Formula; Symmetry; Case; Method; Remark; Result
Si; Fd3̄m, No. 227; Na interstitial at the 90° Shockley partial dislocation, Burgers vector 1/6⟨112⟩, line along ⟨110⟩, glide plane (111), core structure: glide set, with the double-period reconstruction, one defect per 15.4 Å of line; r2SCAN meta-GGA; this method missed its lab check; "binding energy to the dislocation (positive if they attract, Fermi level 0.07 eV above the valence band) 1.33 eV; binding energy to the dislocation (positive if they attract, Fermi level 0.59 eV above the valence band) 1.33 eV"
AsGa; F4̄3m, No. 216; interstitial Cu at the Ga core of the vacancy-type Frank partial dislocation, (111) stacking fault bounded by a 1/3⟨111⟩ partial running along ⟨110⟩, minimum-energy core found, linear defect density 1 per 16.0 Å; HSE06 on r²SCAN geometries; "the same calculation in r2SCAN missed its lab check in Si; includes the potential of a charged line, which depends on the cell"; "binding energy to the dislocation (positive if they attract, Fermi level 0.1 eV above the valence band) 0.62 eV; binding energy to the dislocation (positive if they attract, Fermi level 1.22 eV above the valence band) 1.34 eV"
CSi; P6₃mc, No. 186; Si-site V at the Si-core Frank partial dislocation of vacancy character, 4H polytype, b = 1/4[0001], line direction ⟨11-20⟩, fault plane (0001), lowest-energy core found, one defect every 12.3 Å along the line; HSE06 on r²SCAN geometries; the same calculation in r2SCAN missed its lab check in Si; "binding energy to the dislocation (positive if they attract, Fermi level 0.59 eV above the valence band) 1.12 eV; binding energy to the dislocation (positive if they attract, Fermi level 2.27 eV above the valence band) 1.30 eV"
GaSb; F4̄3m, No. 216; S_Sb at the Sb core of the 90° Shockley partial dislocation, Burgers vector 1/6⟨112⟩, line along ⟨110⟩, glide plane (111), core structure: glide set, with the double-period reconstruction, one defect per 17.3 Å of line; HSE06 on r²SCAN geometries; "the same calculation in r2SCAN missed its lab check in Si; includes the potential of a charged line, which depends on the cell; an electronic state is unsure"; "binding energy to the dislocation (positive if they attract, Fermi level 0.1 eV above the valence band) 0.43 eV; binding energy to the dislocation (positive if they attract, Fermi level 0.58 eV above the valence band) 1.54 eV"